Q: What does r2SCAN+U+rVV10 give for RbCuFe<sub>2</sub>Br<sub>8</sub> in C2/m, no. 12?
A: The E<sub>f</sub> is -0.81 eV atom⁻¹.

Task: estimate the r2SCAN+rVV10 result for (NO2)RuF6 in Cmmm.
Answer: avg. Bader vol. (Ru) 9.2 Å³, avg. Bader vol. (N) 6.2 Å³, avg. Bader vol. (O) 12.4 Å³ and avg. Bader vol. (F) 14.0 Å³

Q: What does r2SCAN+rVV10 give for LiPaZrSe4 in Imma?
A: The density of electronic states at ε<sub>F</sub> is 0.43 per eV per atom.

Q: What does r²SCAN give for Mg5RhPd6 in Immm?
A: The E<sub>f</sub> is -0.59 eV atom⁻¹.

Q: What does HSE06 give for Cr<sub>2</sub>O(PO<sub>4</sub>) in C2/c, no. 15?
A: The calculated E<sub>g</sub>^dir is 2.62 eV.

Q: What does r2SCAN+rVV10 give for tellurium (Te) in Pnnm, no. 58?
A: The density of states at the Fermi level with spin-orbit coupling is 0.43 per eV per atom.

Q: What does r2SCAN+rVV10 give for Ac2SnO2 in I4/mmm?
A: The E<sub>f</sub> is -2.72 eV atom⁻¹.

Task: estimate the r²SCAN result for K<sub>2</sub>ZnSn in Cmcm, no. 63.
Answer: r2SCAN band gap before spin-orbit correction 0.43 eV